Computed values

Crystal, Space group, Case, Functional, Result
W3V4Ti2, No. 164, "(0001) surface plane, 8.0 Å film", HSEsol, density of states within about 0.2 eV of the Fermi level 0.753 states/eV per atom
AlGa2InAs4, No. 82, -, PET-OMat-S+D3(BJ) (machine-learned potential), volume 24 Å³ per atom